Simulation summary

1. amorphous Ga2O3, O atom (bonded to 3 Ga; 3.05 Å from the defect) at an O vacancy (charge +2; the missing O was bonded to 3 Ga; nearest metals Ga at 1.9 Å, Ga at 2.1 Å, Ga at 2.3 Å, Ga at 3.0 Å and Ga at 3.1 Å): HSE06 on r2SCAN geometries (remark: such values missed their lab check; a learned potential made the glass; includes a lasting rearrangement of the glass) C_Q(¹⁷O) 6.38 MHz
2. amorphous InGaZnO4, O atom (bonded to 3 In; 3.02 Å from the defect) at an O vacancy holding two H (charge 0; as two H on metals; the missing O was bonded to 1 In, 1 Ga and 1 Zn; nearest metals Ga at 1.9 Å, Zn at 2.3 Å, In at 2.5 Å, Ga at 2.8 Å and Ga at 3.1 Å): DFT (r2SCAN) (remark: such values missed their lab check; a learned potential made the glass; includes a lasting rearrangement of the glass) C_Q(¹⁷O) 4.80 MHz, EFG asymmetry parameter η 0.53
3. amorphous In-Ga-O with In:Ga = 3:1, O atom (bonded to 4 In; 3.68 Å from the defect) at an O vacancy (charge 0; the missing O was bonded to 3 In; nearest metals In at 1.8 Å, In at 2.2 Å, In at 2.3 Å, In at 2.8 Å and Ga at 3.8 Å): DFT (r2SCAN) (remark: such values missed their lab check; a learned potential made the glass) C_Q(¹⁷O) 3.08 MHz, EFG asymmetry parameter η 0.62
4. amorphous Ga-Zn-O with Ga:Zn = 1:2, O atom (bonded to 1 Ga and 2 Zn at 1.84 to 1.97 Å), defect-free, quenched sample 1: LAK on r2SCAN geometries (remark: such values missed their lab check; a learned potential made the glass) C_Q(¹⁷O) 3.81 MHz